DFT results

Calculations on Ir6Zn3ZrAl2 intermetallic (No. 71) (+0.75% biaxial strain in the (100) plane) with HISS yield a density of states within about 0.4 eV of the Fermi energy of 0.162 states/eV per atom, an energy relative to the unstrained structure of 2.263 meV/atom and a direction-averaged in-plane stress σip (positive for tension) of 3.385 GPa.
Calculations on ordered TiSi0.5Ge0.5 (No. 6) with DFT-r2SCAN yield a density of states within about 0.4 eV of the Fermi energy of 0.458 states/eV per atom, a max. Γ phonon freq. (computed cell) of 411.3 cm⁻¹ and a ΔE_mix vs. Cmcm TiSi and Cmcm TiGe of 12.71 meV/atom.
With MS1, we obtain for cobalt monogermanide (No. 62) a density of states within about 0.4 eV of the Fermi energy of 0.615 states/eV per atom.
Calculations on ScTi intermetallic (No. 51) with DFT (LDA) yield a density of states within about 0.4 eV of the Fermi energy of 1.382 states/eV per atom and a mixing enthalpy (reference states: Ti and Sc, both in space group P63/mmc) of 71.53 meV/atom.
With DFT-HSE06, we obtain for Sr4Cd4SiGe3 (I4mm) a density of states within about 0.4 eV of the Fermi energy of 0.171 states/eV per atom.
Calculations on LaGdY2Bi2 (C2/m) with DFT-r2SCAN yield a density of states within about 0.4 eV of the Fermi energy of 0.717 states/eV per atom, a spin polarization near the Fermi level of 0.05 %, a max. Γ phonon freq. (computed cell) of 142.9 cm⁻¹, a largest local magnetic moment (spin contribution) of 7.737 μ_B and a ΔE_mix vs. I4/mmm LaYBi and I4/mmm GdYBi of 18.68 meV/atom.
With DFT (LDA), we obtain for Ba2CrNbS6 (Fm-3m) (remark: not the ground state) a density of states within about 0.4 eV of the Fermi energy of 0.443 states/eV per atom, a spin polarization near the Fermi level of 32.62 % and a largest local magnetic moment (spin contribution) of 2.683 μ_B.
With DFT-PBEsol, we obtain for Zr4PbGe (zirconium lead germanide) (No. 74) a density of states within about 0.4 eV of the Fermi energy of 0.752 states/eV per atom.
With DFT-r2SCAN, we obtain for Ba2Sr2InGa3Al4 (I4mm) (+3% shear strain between [110] and [001]) a density of states within about 0.4 eV of the Fermi energy of 0.290 states/eV per atom, an energy relative to the unstrained structure of 2.000 meV/atom and a shear stress τ of 0.776 GPa.
Calculations on Sc3Ti3W2Zn4 (I4/mmm) with DFT-PBEsol yield a density of states within about 0.4 eV of the Fermi energy of 1.007 states/eV per atom, a spin polarization near the Fermi level of -0.52 %, a max. Γ phonon freq. (computed cell) of 267.6 cm⁻¹ and a largest local magnetic moment (spin contribution) of 0.476 μ_B.
Calculations on CrReFeAl intermetallic (No. 47) with optB88-vdW yield a density of states within about 0.4 eV of the Fermi energy of 0.961 states/eV per atom.
Calculations on YAlHfN2 (yttrium aluminum hafnium nitride) (No. 12) with optB86b-vdW yield a density of states within about 0.4 eV of the Fermi energy of 0.416 states/eV per atom.
With DFT-PBEsol, we obtain for IrRhPt10 intermetallic (No. 139) a density of states within about 0.4 eV of the Fermi energy of 1.462 states/eV per atom.
With mBEEF, we obtain for Ba6SrCa2Zn3 intermetallic (No. 35) (-1.5% biaxial strain in the (001) plane) a density of states within about 0.4 eV of the Fermi energy of 1.125 states/eV per atom.
Calculations on Y2Co4SiGeAs2 (Amm2) with DFT-PBEsol yield a density of states within about 0.4 eV of the Fermi energy of 0.663 states/eV per atom, a spin polarization near the Fermi level of 15.34 %, a G_Hill of 73.24 GPa, a Hill-averaged Young's modulus of 187.1 GPa, a max. Γ phonon freq. (computed cell) of 392.6 cm⁻¹ and a largest local magnetic moment (spin contribution) of 0.519 μ_B.
Calculations on Sr2CaIn3Bi6 (C2/m) with DFT-r2SCAN yield a density of states within about 0.4 eV of the Fermi energy of 0.426 states/eV per atom.
Calculations on CaLa2SnC (calcium lanthanum tin carbide) (No. 123) with HSE12s yield a density of states within about 0.4 eV of the Fermi energy of 0.182 states/eV per atom and a max. Γ phonon freq. (computed cell) of 436.6 cm⁻¹.
Calculations on Mg5ScPd3Zn3 (Imm2) with DFT-PBEsol yield a density of states within about 0.4 eV of the Fermi energy of 0.399 states/eV per atom and a ΔE_mix vs. Fm-3m Sc2PdZn and Fm-3m Mg2PdZn of 2.965 meV/atom.
Calculations on Sn3Mg3S2Se4 (No. 164) with DFT-PBEsol yield a density of states within about 0.4 eV of the Fermi energy of 0.128 states/eV per atom, a G_Hill of 28.18 GPa, a Hill-averaged Young's modulus of 73.18 GPa, an elastic stiffness coefficient c11 of 86.04 GPa, an elastic stiffness coefficient c12 of 33.70 GPa and an elastic stiffness coefficient c13 of 52.43 GPa.
Calculations on Mn2LaGe2N (No. 65) (+2% biaxial strain in the (001) plane) with DFT-r2SCAN yield a density of states within about 0.4 eV of the Fermi energy of 0.508 states/eV per atom, a max. Γ phonon freq. (computed cell) of 340.1 cm⁻¹, a largest local magnetic moment (spin contribution) of 3.251 μ_B, an energy relative to the unstrained structure of 7.774 meV/atom and a direction-averaged in-plane stress σip (positive for tension) of 3.615 GPa.
Calculations on Sn2Ti3S5Se5 (No. 156) (at 8 GPa) with r2SCAN+D3(BJ) yield a density of states within about 0.4 eV of the Fermi energy of 0.225 states/eV per atom.
Calculations on titanium sesquisulfide (No. 71) with DFT-HSE06 yield a density of states within about 0.4 eV of the Fermi energy of 0.429 states/eV per atom.
Calculations on In6As2PSb3 (No. 12) with DFT-PBEsol yield a density of states within about 0.4 eV of the Fermi energy of 0.474 states/eV per atom, a max. Γ phonon freq. (computed cell) of 214.7 cm⁻¹ and a ΔE_mix vs. R-3m In2AsSb and R-3m In2PSb of 0.902 meV/atom.
Calculations on Ta8CuRuRh2 intermetallic (No. 139) with DFT-HSE06 yield a density of states within about 0.4 eV of the Fermi energy of 0.603 states/eV per atom.
Calculations on Al3Si2N3O4 (No. 119) with DFT-PBEsol yield a density of states within about 0.4 eV of the Fermi energy of 0.197 states/eV per atom.
With TASK, we obtain for La3Y3Au4Zn2 intermetallic (No. 139) a density of states within about 0.4 eV of the Fermi energy of 0.581 states/eV per atom.
With r2SCAN+D4, we obtain for SrMgAg2In2 intermetallic (No. 12) a density of states within about 0.4 eV of the Fermi energy of 0.385 states/eV per atom.
In the lab, Au (Fm-3m) shows a plasma energy of 8.7 eV, a plasma energy of 9 eV and a plasma energy of 8.6 eV (Drude fit to optical data). Calculations on hcp gold (No. 194) with DFT-r2SCAN yield a density of states within about 0.4 eV of the Fermi energy of 0.278 states/eV per atom, a Drude plasma energy ħω_p averaged over directions of 9.089 eV, an in-plane Drude plasma frequency of 9.136 eV, a c-axis Drude plasma frequency of 8.995 eV, an orientation-averaged ρλ product of 8.460 10⁻¹⁶ Ω m² and a basal-plane resistivity scaling figure of merit (ρ0λ) of 8.241 10⁻¹⁶ Ω m².
Calculations on LaGd3Y4Bi4 intermetallic (No. 12) with DFT-HSE06 yield a density of states within about 0.4 eV of the Fermi energy of 0.589 states/eV per atom, a spin polarization near the Fermi level of 4.76 %, a largest local magnetic moment (spin contribution) of 7.775 μ_B and a ΔE_mix vs. I4/mmm LaYBi and I4/mmm GdYBi of 9.62 meV/atom.
Calculations on Nb4Si3GeS4 (No. 121) (on the lattice of Nb4Si3GeSe4) with r2SCAN+rVV10 yield a density of states within about 0.4 eV of the Fermi energy of 0.382 states/eV per atom.
Calculations on TiMoN2 (titanium molybdenum nitride) (No. 174) (on the lattice of ZrMoN2) with DFT (LDA) yield a density of states within about 0.4 eV of the Fermi energy of 0.266 states/eV per atom.
With optB88-vdW, we obtain for Ti3WZn2 (P4/mmm) a density of states within about 0.4 eV of the Fermi energy of 0.900 states/eV per atom.